DFT results

crystal	space group	system	functional	remark	lowest principal value of the elastic dipole (positive if it expands the crystal) (charge +1, Fermi level at the valence band top) [eV]	middle principal value of the elastic dipole (positive if it expands the crystal) (charge +1, Fermi level at the valence band top) [eV]	highest principal value of the elastic dipole (positive if it expands the crystal) (charge +1, Fermi level at the valence band top) [eV]
quartz (silicon(IV) oxide)	P3_221, #154	N-Na pair (N(O)–Na(i)), minimum-energy configuration at every charge state	DD-r²SCAN	the supercell may bias an open shell's anisotropy; not checked against measurements	0.7	2.5	8.5